Q: What does RPBE on r2SCAN geometries give for Bi solute in RuAl (Pm-3m) (rich limits set by the pure elements or spontaneous vacancies, ignoring other compounds) (remark: the same calculation in r2SCAN missed its lab check; this route is in doubt)?
A: The equilibrium activation energy of diffusion by Al vacancies, from its most stable site (Ru-rich) is 4.85 eV and the equilibrium activation energy of diffusion by Al vacancies, from its most stable site (Al-rich) is 7.61 eV.

Task: estimate the harmonic transition-state theory on r2SCAN+rVV10//rev-vdW-DF2 result for the reaction MoH2(EtCp)2* → MoH2(cyclo[C(CHCH3)CHCHCHCH])(EtCp)* + H* on Mo(110) precovered with 1.7 (EtCp) per nm² (1.75 nm² cell) (remark: the same calculation in rev-vdW-DF2 missed its lab check on clean surfaces' barriers; may be too fast, as any rise to the separated fragments isn't counted).
Answer: log10 of the reaction probability per collision from the gas (300 °C, if the layer doesn't block it) 0.0

Q: What does ωB97M-V//r2SCAN+rVV10 give for the reaction AsH3(g) + CH3* → AsH2* + CH4(g) (exchange with a surface group; the molecule's H atom bonds to the surface group's C atom, and the rest of the molecule stays on the surface) at a surface In atom on otherwise unpassivated InP(110) surface (a neighbouring P bears H, 1.47 nm² cell) (remark: not checked against measurements)?
A: The activation barrier (from the adsorbed state) is 1.12 eV, the transition-state energy (relative to the separated reactants) is 0.38 eV and the reverse barrier (from the adsorbed products) is 1.76 eV.

Task: estimate the LAK on r2SCAN geometries result for an O atom (bonded to 1 In, 1 Ga and 2 Zn at 1.89 to 2.13 Å) in amorphous In-Ga-Zn oxide (In:Ga:Zn = 3:2:1) (defect-free, quenched sample 8) (remark: such values missed their lab check; a learned potential made the glass).
Answer: quadrupole coupling C_Q of ¹⁷O 2.39 MHz

Task: estimate the PBEsol on HSE06 geometries result for oxygen-site chlorine neighboring zirconium-site magnesium in m-ZrO2 (charge 0, spin 1/2, on the O site with 3 Zr at a mean 2.09 Å, about C1 symmetry, nucleus: O with 3 Zr at 2.06 to 2.17 Å, 2.56 Å from the atom with the most spin) (remark: this charge is never the stable one).
Answer: isotropic ¹⁷O hyperfine coupling a -10.4 MHz, axial ¹⁷O hyperfine coupling b (A∥ = a + 2b) -19.0 MHz and net spin on the atom (in its Voronoi cell) 0.121 electrons

Q: What does HSE06 on r2SCAN geometries give for cleavage along the (001) plane of SiO2 (P41212) (α-cristobalite structure, cut between atomic planes 0.79 Å apart, with O outermost on both sides) (remark: not checked against measurements; may depend on the slab's thickness; the slab may have begun to change phase, so it may depend on the thickness)?
A: The relaxed work of separation (both faces together, in the 1×1 cell) is 4.37 J/m².

Q: What does r2SCAN give for interstitial S in Ni3Si (Pm-3m) (most stable site, S next to 6 Ni and 2 Si)?
A: The vibrational energy ħω of S in the fixed host (lowest of three modes) is 30 meV, the vibrational energy ħω of S in the fixed host (middle of three modes) is 42 meV and the vibrational energy ħω of S in the fixed host (highest of three modes) is 61 meV.

Task: estimate the HISS result for gallium-site magnesium neighboring gallium-site zinc in wurtzite GaN (P63mc) (net spin 2 μB at charge 0 and 1 μB at charge -1).
Answer: mass-weighted displacement ΔQ between the charge states (0/-1) 2.14 amu^½ Å and largest displacement of an atom between the charge states (0/-1) 0.19 Å

Q: What does CCSD(T)//ωB97X-D3(BJ) give for the gas-phase dissociative electron attachment e⁻ + AsMe2(NHtBu) → AsMe2⁻ + NHtBu (remark: not checked against measurements)?
A: The thermochemical threshold energy at 0 K is 2.07 eV.

Task: estimate the r2SCAN+rVV10 result for a C atom (in C2H6Al; bonded to 3 H and Al; C-Al 2.00 Å) of the adsorbed product of the step O-H* + AlMe3 → O-AlMe2* + CH4 on OH-terminated β-Ga2O3(010) with 5.8 terminal and 5.8 bridging hydroxyls per nm² (coverage 0.73 per nm²) (remark: the product may have lower forms).
Answer: bond length C-H 1.10 Å and height above the adsorbate-free surface's top heavy atom 1.5 Å

Q: What does HISS + transition-state theory with r2SCAN prefactors give for amorphous indium gallium zinc oxide (In:Ga:Zn = 1:1:4 in atomic ratio) with interstitial hydrogen (156-atom sample no. 4) (remark: a learned potential made the glass; the activation energy is too high, to judge by measurements)?
A: The log10 of the defect's diffusivity in cm²/s (at 100 °C, Fermi level at the conduction band minimum, with trapping at charge -1) is -26.5, the log10 of the defect's diffusivity in cm²/s (at 200 °C, Fermi level at the conduction band minimum, with trapping at charge -1) is -21.3, the log10 of the defect's diffusivity in cm²/s (at 300 °C, Fermi level at the conduction band minimum, with trapping at charge -1) is -17.8 and the log10 of the defect's diffusivity in cm²/s (at 400 °C, Fermi level at the conduction band minimum, with trapping at charge -1) is -15.4.

Task: estimate the rev-vdW-DF2 with HSE06 band edges result for Pt on Si's site in Si2CN4 (Aea2) (with the pure elements as reservoirs) (remark: not checked against measurements).
Answer: formation energy with Fermi level in mid gap 7.00 eV and most stable charge with Fermi level in mid gap -1 e